Computed values

1. monoclinic Pb$_7$S$_4$Se$_3$ (C2/m): HSEsol computed widest gap near the Fermi level 0.689 eV, computed gap between filled and empty levels 0.689 eV
2. tetragonal MoNb$_{14}$Ta (P4/mmm): r2SCAN+SOC density of states within about 0.4 eV of the Fermi level 1.307 states/eV per atom